Computed values

With transition-state theory on r2SCAN+rVV10, we obtain for the reaction [C8H17O3P]H* + Hf(NMe2)4 → [C8H17O3P]Hf(NMe2)3* + HNMe2 (Hf(NMe2)4 = tetrakis(dimethylamido)hafnium) at a full inhibitor layer of octylphosphonic acid (bound by OctPO3H2 + OH* → PC8H18O3* + H2O; 4.1 per nm²), less one molecule per cell, on amorphous SiO2 with 4.1 OH per nm² (1.45 nm² cell, gas at 10 Pa) (remark: not checked against measurements; one patch of a glass that a learned potential made; the reference layer relaxed to a lower form; the separated products may be too high; the slab has a lower form; with estimated vibrations) an Arrhenius desorption energy E_des of the gaseous product, T = 250 °C of 0.57 eV, a log10 of the pre-exponential factor for product desorption in s⁻¹ at 250 °C of 14.4 and a log10 of the first-order rate constant for desorption of the gaseous product in s⁻¹ at 250 °C of 8.9.